Computed values

[PET-OMat-S+D3(BJ) (machine-learned potential)] In4S3Te3 [Cm] (remark: without LO-TO splitting): highest Γ-point phonon frequency = 295 cm^-1
[PET-OMat-S (machine-learned potential)] SnSiC2 [R3m]: cell volume per atom = 13.4 Å³ per atom
[GGA-PBE] Cd2Zn6SeS5Te2 [Cmm2]: mass per unit volume = 4.761 g/cm^3, average distance from each atom to its closest neighbor = 2.455 Å, length of lattice vector a = 8.166 Å, lattice parameter b = 8.191 Å, cell length c = 11.59 Å, average distance from Se to its 4 nearest neighbors = 2.569 Å
[r²SCAN+D3(BJ)] epsilon-GaSe, Fe incorporated on the Ga sublattice (Fe_Ga) (site 2 of 2), 1 in 16: substitutional energy = 1.69 eV
[optB88-vdW] Cd3CoSe2S2 [Amm2]: calculated band gap Eg = 0.19 eV
[GGA-PBEsol] (11-20) SnGe2SeTe2 surface [P3m1], 8.4 Å film (remark: doubtful: it includes the strain energy of another functional's geometry): γ_surf = 0.36 J m-2
[LDA] (10-10) Mg2CdZn3O6 surface [P31m], 9.9 Å film: E_vac − E_CBM = 4.19 eV
[GGA-PBEsol] TiNbO4, film with its surfaces parallel to the (100) planes, about 10 Å thick ({110} on the underlying tetragonal axes), with Se for the outermost O: magnetic moment = 0.07 Bohr magnetons per atom
[GGA-PBEsol] NaZnSb [P4/nmm], Au substituting for Zn, 1 in 8: substitutional energy = -0.09 eV
[GGA-PBEsol] cubic BaSnO3 [Pm-3m], Nb substituting for Sn, 1 in 7: length of lattice vector a = 4.154 Å, avg. dopant–NN distance (6 neighbors) = 1.994 Å, volume change per atom = 1.396 %
[GGA-PBE] CrI3, sheet: maximum spin magnetic moment on a single atom = 3.009 Bohr magnetons
[r²SCAN+D4] hcp Sr [P63/mmc], (10-10) surface, 7.2 Å film: electron work function = 2.55 eV; vs experiment: Sr (phase not stated): work function 2.59 eV (relatively uncertain value, thermionic emission)